KAgZnBr$_{4}$ [P2$_{1}$/m] by r²SCAN+rVV10 -> mean Bader charge on potassium atoms 0.86 e, mean Bader charge on silver atoms 0.53 e, mean Bader charge on zinc atoms 1.01 e, mean Bader charge on bromine atoms -0.60 e
Tl$_{3}$BSeS$_{2}$ [P2$_{1}$/m] by r²SCAN+rVV10 -> mean Bader charge on thallium atoms 0.57 e, mean Bader charge on boron atoms 1.48 e, mean Bader charge on selenium atoms -0.84 e, mean Bader charge on sulfur atoms -1.18 e
AuScO$_{3}$ [Cmmm] by r²SCAN -> mean Bader charge on gold atoms 1.20 e, mean Bader charge on scandium atoms 2.12 e, mean Bader charge on oxygen atoms -1.11 e
EuSe2O5 [P-1] by r²SCAN -> mean Bader charge on europium atoms 1.99 e, mean Bader charge on selenium atoms 1.91 e, mean Bader charge on oxygen atoms -1.16 e
CoNiPd [I4mm] by r²SCAN -> mean Bader charge on cobalt atoms 0.30 e, mean Bader charge on nickel atoms 0.01 e, mean Bader charge on palladium atoms -0.30 e
Ca$_{2}$LaAg$_{4}$ [Immm] by r²SCAN -> mean Bader charge on calcium atoms 1.33 e, mean Bader charge on lanthanum atoms 1.52 e, mean Bader charge on silver atoms -1.05 e
SrCaRh$_{4}$ [F$\bar{4}$3m] by r²SCAN -> mean Bader charge on strontium atoms 1.27 e, mean Bader charge on calcium atoms 1.35 e, mean Bader charge on rhodium atoms -0.66 e
Mn9Al2Si8O24(OH)8 [P-1] by r²SCAN+U -> mean Bader charge on manganese atoms 1.56 e, mean Bader charge on aluminum atoms 2.60 e, mean Bader charge on hydrogen atoms 0.61 e, mean Bader charge on silicon atoms 3.33 e, mean Bader charge on oxygen atoms -1.59 e
Sr$_{2}$MgIn [Fm$\bar{3}$m] by r²SCAN -> mean Bader charge on strontium atoms 1.22 e, mean Bader charge on magnesium atoms -0.56 e, mean Bader charge on indium atoms -1.89 e
Ta3W2Ir [P4/mmm] by r²SCAN -> mean Bader charge on tantalum atoms 0.98 e, mean Bader charge on tungsten atoms -0.68 e, mean Bader charge on iridium atoms -1.56 e
KHg$_{2}$InBr$_{8}$ [P$\bar{1}$] by r²SCAN+rVV10 -> mean Bader charge on potassium atoms 0.85 e, mean Bader charge on mercury atoms 0.73 e, mean Bader charge on indium atoms 1.52 e, mean Bader charge on bromine atoms -0.48 e
calcium bismuthide [P$\bar{3}$m1] by r²SCAN+rVV10 -> mean Bader charge on calcium atoms 1.38 e, mean Bader charge on bismuth atoms -2.08 e
FePd$_{6}$Cu [P4/mmm] by r²SCAN -> mean Bader charge on iron atoms 0.87 e, mean Bader charge on palladium atoms -0.19 e, mean Bader charge on copper atoms 0.28 e
BaPt4In6 [P-6m2] by r²SCAN -> mean Bader charge on barium atoms 1.29 e, mean Bader charge on platinum atoms -1.18 e, mean Bader charge on indium atoms 0.57 e
ZrIrZn$_{2}$ [Pmmn] by r²SCAN -> mean Bader charge on zirconium atoms 1.64 e, mean Bader charge on iridium atoms -1.61 e, mean Bader charge on zinc atoms -0.01 e
CaPt$_{3}$B [P$\bar{6}$m2] by r²SCAN -> mean Bader charge on calcium atoms 1.41 e, mean Bader charge on platinum atoms -0.61 e, mean Bader charge on boron atoms 0.42 e